Compound, Case, Functional, Remark, Transition-state energy relative to the gas-phase reactant [eV]
the reaction N2O* → N2* + O* on Ir(111) precovered with 3.1 acac per nm², "1.61 nm² cell, acac: acetylacetonate", optB88-vdW//rev-vdW-DF2, the same calculation in rev-vdW-DF2 missed its lab check on clean surfaces' barriers; the layer has a lower arrangement that the search missed; the search may have missed a lower arrangement of the layer, -0.80
CH3OH* → CH3O* + H* on Ru(10-15) at a DMBD precoverage of 1.2 nm⁻², "1.69 nm² cell, dmbd: 2,3-dimethylbutadiene", rev-vdW-DF2, this method missed its lab check on clean surfaces' barriers; any barrier to entering the layer is left out, -0.53
the reaction Mo(CH2CHCHCH2)3* → Mo(CH2CHCHCH2)2* + CH2CHCHCH2* on Mo(110) precovered with 11.4 H per nm², 1.75 nm² cell, RPBE//rev-vdW-DF2, "the barrier may be far too high, as the path may not begin at the reactant's lowest pose", 1.68
reaction Co(acac)3* → Co(CH3C(O)CHC(CH2)O)(acac)2* + H* on Co/Si-terminated CoSi(100) precovered with 1.9 N(CH3)2 per nm², "1.56 nm² cell, acac: acetylacetonate", optB88-vdW//rev-vdW-DF2, the same calculation in rev-vdW-DF2 missed its lab check on clean surfaces' barriers; any barrier to entering the layer is left out, -0.77
cleavage of SiH3N(CH3)2* into SiH2N(CH3)2* + H* on a tetragonal MoSi2(112) slab terminated by Si and pre-covered by 1.8 C6H6 per nm², slab cell with a surface area of 1.65 nm², optB88-vdW//rev-vdW-DF2, "the same calculation in rev-vdW-DF2 missed its lab check on clean surfaces' barriers; the barrier may be too high, as the path starts above the reactants' lowest state; any barrier to entering the layer is left out", -0.16
Al(CH3)2Cl* scission to Al(CH3)2* + Cl* on Al-terminated Al3Ti (110) precovered by 10.0 Cl nm⁻², slab cell with a surface area of 1.4 nm², RPBE//rev-vdW-DF2, the surface itself rearranges; counts from the reactant's rearranged layer; may include a further rebuilding of the surface, 4.73